Computed values

Formula	Symmetry	System	Theory	Remark	Effective mass of electrons [m₀]
BeGeN2	I-42d	-	LDA	-	0.36
Pb2SeO4F2	C2/c	-	PBEsol	-	1.00
Bi2OSF2	Pmc2_1	-	HSE06	doubtful	0.62
SnLaCsF6	P321	-	PBEsol	doubtful	0.95
Au2SiO3	Cc	-	LDA	doubtful: it relaxed to a cell whose proportions differ from the given one's by over 8%	1.01
BaLi2SiTe4	I-42m	-	r2SCAN	-	0.35
AsS2	C2	2D sheet, 3 layers	HSE06+D3	-	0.95
Cu4LaSb3O4S2Se2	I4mm	-	PBEsol	doubtful: the gap is so narrow that the bands may be inverted	0.20
HgPtCl6	C2/m	-	SCAN+rVV10	-	1.33
Te2As2S	R-3m	-	vdW-DF-cx	-	0.09
MgZnHg2STe3	Pm	-	HSE06	-	0.11
Tl3AsSe2S	Cm	-	LDA	doubtful: the gap is so narrow that the bands may be inverted	0.32
RhLiS2	P-3m1	-	PBEsol	doubtful	0.60
Na3GaI4	I4/mmm	-	WC	-	0.29
ordered BaCdPBr0.75Cl0.25	R3m	-	rev-vdW-DF2	-	0.17
Sn4HfZr3S12	Pm	-	r2SCAN	doubtful	0.81
ordered In2Al2.5Ga0.5As4Bi	C2	-	AK13	-	0.09
InGa2Al2N5	I4mm	-	HSE12	-	0.53
KLi2LuSb2	P-3m1	-	PBEsol	doubtful	0.51
ZnMg2S2Se	Cmc2_1	-	PBEsol	-	0.21
Rb2TeBr3ClI2	Cm	-	HSE06	doubtful	0.61
AsNO	Cc	-	PBEsol	-	0.52
SrThBr6	Pmma	-	rVV10	doubtful	5.68
MnHfO4	P2/c	-	PBEsol	not the ground state	1.08
SnAg2S2Se	Cmc2_1	-	r²SCAN+D3(BJ)	-	0.09
Cs2TlAs	P21/m	-	SCAN	doubtful: the gap is so narrow that the bands may be inverted	0.68
RbNa5As2	Immm	-	TASK	-	0.24
SnTiZrPb3O9	Cm	-	r2SCAN	doubtful	0.65
ordered RbNa0.5Li0.5Te	P-4m2	-	SCAN	-	0.25
ordered Sc0.1In0.3Ga0.2Al0.4N	C2	-	MS0	-	0.25
InSb2S4F	C2/m	-	rev-vdW-DF2	-	0.33
BaKSb	P6_3/mmc	-	r2SCAN	-	0.32